Simulation summary

Q: What does r²SCAN+rVV10 give for C26H24CoN2O12 [P-1, triclinic]?
A: The electron mass (at 5° from [1−1−1]) is 3.1 m_e and the electron mass (at 23° from a) is 23 m_e.

Task: estimate the r²SCAN+rVV10 result for C18H19NO2 [P-1].
Answer: electron mass (at 16° from [111]) 8.6 m_e, electron mass (at 25° from [10−1]) 15 m_e and electron mass (at 14° from [01−1]) 30 m_e

Q: What does r²SCAN+rVV10 give for Rb3La2NpSe6 [C2/m, monoclinic]?
A: The electron mass (along b) is 0.52 m_e, the electron mass (along a) is 0.53 m_e and the electron mass (normal to the ab plane) is 0.72 m_e.

Task: estimate the r2SCAN meta-GGA result for CaIrSiO6 [P-31c, trigonal].
Answer: electron mass (in the ab plane) 2.1 m_e and electron mass (along c) 9.2 m_e

Q: What does r²SCAN+rVV10 give for C3H6N4O [P21/c, monoclinic]?
A: The electron mass (at 14° from a) is 4.8 m_e, the electron mass (along b) is 8.6 m_e and the electron mass (at 14° from the normal to the ab plane) is 16 m_e.

Q: What does r2SCAN meta-GGA give for CuCoS2 [P21/m, monoclinic]?
A: The electron mass (at 5° from the normal to the ab plane) is 0.49 m_e, the electron mass (along b) is 0.56 m_e and the electron mass (at 5° from a) is 0.65 m_e.

Task: estimate the r²SCAN+rVV10 result for C14H14CuN4O6 [P-1, triclinic].
Answer: electron mass (along b) 3.8 m_e and electron mass (at 2° from a) 36 m_e

Task: estimate the r²SCAN+rVV10 result for YbSnBr4 [P2/m, monoclinic].
Answer: electron mass (along b) 0.44 m_e, electron mass (along c) 0.85 m_e and electron mass (normal to the bc plane) 9.0 m_e

Q: What does r²SCAN+rVV10 give for Tl2AgPaTe4 [P2/m, monoclinic]?
A: The electron mass (at 2° from [101]) is 3.4 m_e, the electron mass (along b) is 5.2 m_e and the electron mass (at 11° from [10−1]) is 13 m_e.

Task: estimate the r²SCAN+rVV10 result for In2SeS2 [I41md, tetragonal].
Answer: electron mass (in the ab plane) 0.28 m_e and electron mass (along c) 0.29 m_e

Q: What does r²SCAN+rVV10 give for C18H24CuN2O12 [P-1, triclinic]?
A: The electron mass (at 10° from [110]) is 2.1 m_e and the electron mass (at 27° from [1−10]) is 13 m_e.

Q: What does r²SCAN+rVV10 give for C20H10Br2N2 [C2/c, monoclinic]?
A: The electron mass (at 7° from the normal to the ab plane) is 2.0 m_e and the electron mass (at 7° from a) is 2.5 m_e.

Task: estimate the r2SCAN meta-GGA result for LaGdO2Te [I4mm].
Answer: electron mass (in the ab plane) 2.3 m_e and electron mass (along c) 21 m_e

Task: estimate the r²SCAN+rVV10 result for C6H9KO8 [P21].
Answer: electron mass (along b) 1.1 m_e, electron mass (at 10° from the normal to the bc plane) 1.9 m_e and electron mass (at 10° from c) 8.2 m_e

Q: What does r²SCAN+rVV10 give for BaAlPbH [P3m1, trigonal]?
A: The electron mass (in the ab plane) is 0.089 m_e and the electron mass (along c) is 0.72 m_e.

Q: What does r2SCAN meta-GGA give for CrVO4-type TlPO4?
A: The electron mass (along c) is 0.32 m_e, the electron mass (along b) is 0.34 m_e and the electron mass (along a) is 0.36 m_e.

Task: estimate the r²SCAN+rVV10 result for SrEuH2I2 [P4mm, tetragonal].
Answer: electron mass (in the ab plane) 0.53 m_e and electron mass (along c) 0.31 m_e

Task: estimate the r2SCAN meta-GGA result for PrNdZn2Sb2O2 [P4mm, tetragonal].
Answer: electron mass (in the ab plane) 0.13 m_e and electron mass (along c) 2.1 m_e

Q: What does r2SCAN meta-GGA give for AgPN2 [I-42d]?
A: The electron mass (in the ab plane) is 0.45 m_e and the electron mass (along c) is 0.57 m_e.

Task: estimate the r2SCAN meta-GGA result for AgBi3O4Cl2 [Amm2, orthorhombic].
Answer: electron mass (along b) 0.35 m_e, electron mass (along a) 0.36 m_e and electron mass (along c) 4.9 m_e

Task: estimate the r²SCAN+U+rVV10 result for MgMnBr6 [P-31m, trigonal].
Answer: electron mass (in the ab plane) 4.4 m_e and electron mass (along c) 1.4 m_e

Task: estimate the r²SCAN+rVV10 result for PdThTe2 [P3m1, trigonal].
Answer: electron mass (in the ab plane) 0.62 m_e and electron mass (along c) 1.6 m_e

Task: estimate the r²SCAN+rVV10 result for C12H12N10O10S2Zn [P-1, triclinic].
Answer: electron mass (at 6° from b) 2.2 m_e, electron mass (at 16° from [1−11]) 12 m_e and electron mass (at 23° from the normal to the bc plane) 24 m_e

Task: estimate the r²SCAN+U result for Co2MnPaO6 [P1].
Answer: electron mass (at 3° from c) 1.9 m_e, electron mass (at 13° from [1−10]) 24 m_e and electron mass (at 11° from [11−1]) 49 m_e

Task: estimate the r²SCAN+rVV10 result for Cs2Li2NpSe4 [C2/m, monoclinic].
Answer: electron mass (along b) 2.7 m_e and electron mass (normal to the bc plane) 34 m_e

Task: estimate the r2SCAN meta-GGA result for CaAl2Se2S2 [Cccm, orthorhombic].
Answer: electron mass (along b) 0.53 m_e, electron mass (along a) 0.62 m_e and electron mass (along c) 1.9 m_e

Task: estimate the r2SCAN meta-GGA result for Rb3EuSi2O7 [P63/mmc, hexagonal].
Answer: electron mass (in the ab plane) 8.2 m_e and electron mass (along c) 14 m_e

Q: What does r2SCAN meta-GGA give for Na4U3MoN8 [R-3m]?
A: The electron mass (in the ab plane) is 2.6 m_e.

Q: What does r2SCAN meta-GGA give for Li2MgGeS4 [Pmn21, orthorhombic]?
A: The electron mass (along a) is 0.47 m_e, the electron mass (along c) is 1.1 m_e and the electron mass (along b) is 2.0 m_e.

Q: What does r2SCAN meta-GGA give for RhPSe [Pmn21, orthorhombic]?
A: The electron mass (along c) is 0.37 m_e, the electron mass (along b) is 0.43 m_e and the electron mass (along a) is 0.53 m_e.

Q: What does r2SCAN meta-GGA give for Ba3Cu3Sc3InO12 [I222, orthorhombic]?
A: The electron mass (along a) is 2.1 m_e, the electron mass (along b) is 5.9 m_e and the electron mass (along c) is 6.0 m_e.

Q: What does r2SCAN meta-GGA give for Dy2O2S [P-3m1, trigonal]?
A: The electron mass (in the ab plane) is 0.61 m_e and the electron mass (along c) is 0.82 m_e.